Computed values

We ran MACE-MPA-0 (machine-learned potential) on Cs$_3$RbPt$_2$Cl$_{12}$ in P$\bar{4}$m2, No. 115 and found that its formation energy from the elements is -1.39 eV/atom. When ordered Al$_{0.5}$Ga$_{0.5}$As in Cm, No. 8 is calculated with SCAN (remark: doubtful: it includes the strain energy of another functional's geometry), the formation energy from the elements is -0.48 eV/atom.